First-principles data

formula & symmetry & system & functional & remark & defect formation energy [eV] \\
\hline
Ga$_{6}$AlAsSb$_{6}$ & R3m & neutral O interstitial defect, 42-site supercell, all Δμ = 0 relative to the elemental phases & DFT-r2SCAN & - & -2.4 \\
LiRuBi$_{2}$O$_{6}$ & R3 & neutral vacant Bi site (site 1 of 2), 30-site supercell, all Δμ = 0 relative to the elemental phases & DFT-PBEsol & not the ground state; doubtful & 3.6 \\
Rb$_{2}$AgBr$_{3}$Cl & Amm2 & neutral vacant Ag site, 28-site supercell, all Δμ = 0 relative to the elemental phases & AM05 & - & 1.8 \\
Sc$_{2}$TiPt$_{9}$ & P4/mmm & neutral vacant Pt site (site 3 of 4), 24-site supercell, all Δμ = 0 relative to the elemental phases & DFT-HSE06 & doubtful: it includes the strain energy of another functional's geometry & 2.5 \\